[r2SCAN meta-GGA] Sc2Ti2C3 in C2/m: elastic constant (C11) = 312 GPa, elastic constant (C12) = 77.9 GPa, elastic constant (C13) = 71.8 GPa, elastic constant (C22) = 316 GPa, elastic constant (C23) = 61.1 GPa, elastic constant (C33) = 311 GPa
[r2SCAN meta-GGA] Cu3Co3Se8 in R-3m: plasma frequency = 2.73 eV, rms Fermi velocity = 3.23 ×10⁵ m/s, resistivity times mean free path = 22.2 ×10⁻¹⁶ Ω m², lowest plasma frequency = 2.69 eV, highest plasma frequency = 2.79 eV, resistivity times mean free path along best axis = 22.1 ×10⁻¹⁶ Ω m²
[r2SCAN + SOC] BaSrBr4 in R-3m: r2SCAN gap with the coupling = 5.03 eV
[r2SCAN meta-GGA] ScHfNi2Al4 in Amm2: resistivity times mean free path along worst axis = 81.2 ×10⁻¹⁶ Ω m²
[r2SCAN+rVV10] Na3Sc3SnSe8 in R-3m: nearest neighbours (Sc–Se) = 2.71 Å, nearest neighbours (Sn–Se) = 2.72 Å, nearest neighbours (Na–Se) = 2.95 Å
[r2SCAN+rVV10 shifted to the HSE06 gap] Sr2GeS4 in Pnma: onset of direct absorption at 1 per μm = 3.57 eV, computed onset above band gap = 0.26 eV, onset of direct absorption at 10 per μm = 4.34 eV, direct absorption at 589 nm = 0.00 per μm, efficiency of an ideal solar cell 0.5 μm thick by direct absorption = 1.0 %
[r2SCAN+rVV10 shifted to the HSE06 gap] TaSe2 in C2/m: computed onset above band gap = 0.26 eV, onset of direct absorption at 10 per μm = 1.46 eV, direct absorption at 589 nm = 45 per μm, efficiency of an ideal solar cell 0.5 μm thick by direct absorption = 14.7 %
[r2SCAN+rVV10 shifted to the HSE06 gap] C16H12N4O2S in P-1: refractive index at long wavelengths = 2.56, electronic permittivity = 6.56, birefringence at long wavelengths = 2.025, birefringence at 589 nm = 2.179, onset of direct absorption at 1 per μm = 1.25 eV, computed onset above band gap = 0.00 eV
[r2SCAN meta-GGA] MoRhIr6 in P-6m2: field gradient Vzz (Mo) = -1.52 ×10²¹ V/m², field gradient's asymmetry (Mo) = 0.00, quadrupole coupling size (Mo) = 0.806 MHz, highest NQR line (Mo) = 0.242 MHz
[HSE06 hybrid DFT] LiNdTiO4 in P4/nmm (remark: 4f levels left out): computed band gap = 4.07 eV
[r2SCAN meta-GGA] Rh2Pt4Sb in C2/m: states at the Fermi level per eV per atom of its element (Rh 4d) = 1.28, states at the Fermi level per eV per atom of its element (Pt 5d) = 1.04, states at the Fermi level per eV per atom of its element (Sb 5s) = 0.055, states at the Fermi level per eV per atom of its element (Sb 5p) = 0.16
[r2SCAN meta-GGA] Bi6MgNb3O18 in P1: elastic constant (C45) = 0.0 GPa, elastic constant (C46) = 0.0 GPa, elastic constant (C56) = -3.2 GPa